{"formula": "Ta5Nb", "sg": "P2/m", "case": "(100) surface, 8.5 Å film", "xc": "r2SCAN+D3(BJ)-ATM", "work function Φ [eV]": 3.79}
{"formula": "Si5C3Ge2", "sg": "#8", "xc": "DFT (PBEsol)", "remark": "doubtful: it relaxed to a cell whose proportions differ from the given one's by over 8%", "density of states within about 0.4 eV of the Fermi energy [states/eV per atom]": 0.176}
{"formula": "1T-TiSe2", "sg": "#164", "case": "two-dimensional crystal, 3 ML", "xc": "r2SCAN meta-GGA", "work function Φ [eV]": 5.49}
{"formula": "R8 Ge", "case": "(11-20) face, H-capped slab of thickness 12.5 Å", "xc": "DFT (PBEsol)", "ionisation energy [eV]": 4.30}
{"formula": "Zn4SeS3", "sg": "#215", "xc": "DFT (PBE)", "calculated energy band gap [eV]": 2.04}
{"formula": "Ta2WMo2", "sg": "#8", "xc": "DFT (PBE)", "separation of the closest pair of atoms [Å]": 2.708}
{"formula": "Ru5Rh", "sg": "#12", "case": "(100) face, 19.6-Å-thick slab", "xc": "DFT (PBE)", "work function Φ [eV]": 5.14}
{"formula": "NiAl3", "sg": "#166", "case": "(11-20) face, 5.6-Å-thick slab", "xc": "vdW-DF-cx", "work function Φ [eV]": 4.12}